First-principles data

## Li2AgAsSe2S2 (Fmm2)
GGA-PBEsol results
remark: doubtful
m$_e$*: 0.43 m_0

## Na4InBr5 (I4/m)
DFT-LDA results
computed band gap E$_g$: 2.63 eV

## Ca$_3$YAl$_8$ (P3m1, trigonal), neutral B$_{\mathrm{i}}$ defect, 36-atom cell, from the pure elements
MACE-MPA-0 (machine-learned potential) results
defect formation energy: 1.61 eV

## Sn2GeSi (Pm), neutral Sn vacancy (site 3 of 6), 24-atom cell, from the pure elements
r²SCAN results
defect formation energy: 1.86 eV

## In6Si6PTe17 (Cm)
rMS-RPBEl results
computed largest E$_g$ near the Fermi energy: 0.493 eV
computed E$_{LUMO}$ − E$_{HOMO}$: 0.000 eV

## PtPd$_4$InGe (P4/mmm, tetragonal)
MS-B86bl results
D(E) averaged from about 0.4 eV below to about 0.4 eV above E$_F$: 0.554 states/eV per atom

## (110) Pt$_3$Ag$_2$ surface (I4/mmm, tetragonal), 5.9 Å film
r²SCAN results
workfunction: 5.05 eV

## Y$_3$NiAl$_3$Ge$_2$ (P31m, trigonal)
MS-B86bl results
D(E) averaged from about 0.4 eV below to about 0.4 eV above E$_F$: 0.438 states/eV per atom